Q: What does DFT (r2SCAN) give for an In atom (neighbours O at 2.10, 2.10, 2.11 and 2.15 Å; H at 1.85 Å; nearest metal Zn at 3.25 Å; 1.85 Å from the defect) at interstitial H (charge -1; as H on metal; nearest metals In at 1.9 Å, In at 2.1 Å, Ga at 3.1 Å, Zn at 3.3 Å and Zn at 3.5 Å) in amorphous InGaZnO4 with a low mass density of 5.24 g cm⁻³ (remark: not checked against measurements; a learned potential made the glass; usually not the lowest form at this charge; without the cell's charged background, about 0.2 eV higher per unit of positive charge; with the core hole its sign may differ)?
A: The initial-state indium 1s core-electron binding energy minus its mean value in the film without defects is -0.28 eV and the defect-induced initial-state shift in the In 1s binding energy of the same atom is -0.46 eV.

Task: estimate the DFT (r2SCAN) result for an In atom (bonded to 6 O; 2.68 Å from the defect) at interstitial H (charge -1; as a hydroxyl; nearest metals Ga at 2.3 Å, Zn at 2.5 Å, In at 2.7 Å, In at 2.8 Å and Zn at 2.8 Å) in amorphous multicomponent oxide with In, Ga and Zn cations in a mole ratio of 2:1:1 (remark: not checked against measurements; a learned potential made the glass; it may ionize in a larger cell; metals trap two of the electrons, and in HSE06 such forms are almost never as stable as charge +1; includes a lasting rearrangement of the glass; without the cell's charged background, about 0.2 eV higher per unit of positive charge; with the core hole its sign may differ).
Answer: initial-state indium 1s core-electron binding energy minus its mean value in the film without defects 0.02 eV and defect-induced initial-state shift in the In 1s binding energy of the same atom 0.44 eV

Q: What does DFT (r2SCAN) give for an In atom (with a share of the trapped electrons; neighbours O at 2.09, 2.11 and 2.18 Å; nearest metal In at 3.06 Å; 2.81 Å from the defect) at interstitial H (charge -1; as a hydroxyl; nearest metals Zn at 2.5 Å, Zn at 2.6 Å, In at 2.6 Å, In at 2.6 Å and In at 2.8 Å) in indium zinc oxide (amorphous, 2 In per 1 Zn) (remark: not checked against measurements; a learned potential made the glass; it may ionize in a larger cell; metals trap two of the electrons, and in HSE06 such forms are almost never as stable as charge +1; includes a lasting rearrangement of the glass; without the cell's charged background, about 0.2 eV higher per unit of positive charge; with the core hole its sign may differ)?
A: The initial-state indium 1s core-electron binding energy minus its mean value in the film without defects is 0.56 eV and the defect-induced initial-state shift in the In 1s binding energy of the same atom is 0.17 eV.

Task: estimate the DFT (r2SCAN) result for an In atom (bonded to 5 O; to 6 O without the defect; 2.45 Å from the defect) at an O vacancy (charge 0; the missing O was bonded to 3 In and 1 Ga; nearest metals In at 2.1 Å, In at 2.1 Å, Ga at 2.2 Å, In at 2.4 Å and In at 2.6 Å) in amorphous multicomponent oxide with In, Ga and Zn cations in a mole ratio of 3:1:1 (remark: not checked against measurements; a learned potential made the glass; it may ionize in a larger cell; with the core hole its sign may differ).
Answer: initial-state indium 1s core-electron binding energy minus its mean value in the film without defects 0.11 eV and defect-induced initial-state shift in the In 1s binding energy of the same atom 0.27 eV

Task: estimate the DFT (r2SCAN) result for an In atom (with a share of the trapped electrons; neighbours O at 2.16, 2.17 and 2.17 Å; nearest metal In at 2.93 Å; 3.91 Å from the defect) at interstitial H (charge -1; as a hydroxyl; nearest metals Zn at 2.5 Å, Zn at 2.5 Å, Zn at 2.6 Å, In at 2.6 Å and In at 2.6 Å) in indium zinc oxide (amorphous, 1 In per 1 Zn) (remark: not checked against measurements; a learned potential made the glass; metals trap two of the electrons, and in HSE06 such forms are almost never as stable as charge +1; without the cell's charged background, about 0.2 eV higher per unit of positive charge; with the core hole its sign may differ).
Answer: initial-state indium 1s core-electron binding energy minus its mean value in the film without defects 0.45 eV and defect-induced initial-state shift in the In 1s binding energy of the same atom 0.10 eV

Task: estimate the DFT (r2SCAN) result for an In atom (bonded to 5 O; 3.35 Å from the defect) at an O vacancy holding one H (charge -1; as H on metal; the missing O was bonded to 3 In and 1 Zn; nearest metals In at 1.7 Å, Zn at 2.1 Å, In at 2.5 Å, In at 2.6 Å and In at 3.4 Å) in amorphous multicomponent oxide with In, Ga and Zn cations in a mole ratio of 5:1:3 (remark: not checked against measurements; a learned potential made the glass; it may ionize in a larger cell; metals trap two of the electrons, and in HSE06 such forms are almost never as stable as charge +1; without the cell's charged background, about 0.2 eV higher per unit of positive charge; with the core hole its sign may differ).
Answer: initial-state indium 1s core-electron binding energy minus its mean value in the film without defects -0.27 eV and defect-induced initial-state shift in the In 1s binding energy of the same atom -0.08 eV

Task: estimate the DFT (r2SCAN) result for an In atom (bonded to 5 O; 3.78 Å from the defect) at an O vacancy holding two H (charge 0; as two H on metals; the missing O was bonded to 2 In and 1 Ga; nearest metals In at 1.8 Å, Ga at 2.1 Å, In at 2.4 Å, Ga at 3.1 Å and Zn at 3.4 Å) in amorphous multicomponent oxide with In, Ga and Zn cations in a mole ratio of 3:1:2 (remark: not checked against measurements; a learned potential made the glass; includes a lasting rearrangement of the glass; with the core hole its sign may differ).
Answer: initial-state indium 1s core-electron binding energy minus its mean value in the film without defects 0.33 eV and defect-induced initial-state shift in the In 1s binding energy of the same atom 0.15 eV

Task: estimate the DFT (r2SCAN) result for an In atom (with a share of the trapped electrons; neighbours O at 2.08, 2.13, 2.19, 2.29 and 2.42 Å; nearest metal In at 3.03 Å; 2.13 Å from the defect) at an O vacancy (charge 0; the missing O was bonded to 4 In; nearest metals In at 1.9 Å, In at 2.1 Å, In at 2.2 Å, In at 2.6 Å and In at 3.6 Å) in amorphous In-Ga oxide (In:Ga = 2:1) (remark: not checked against measurements; a learned potential made the glass; it may ionize in a larger cell; with the core hole its sign may differ).
Answer: initial-state indium 1s core-electron binding energy minus its mean value in the film without defects 0.22 eV and defect-induced initial-state shift in the In 1s binding energy of the same atom 0.45 eV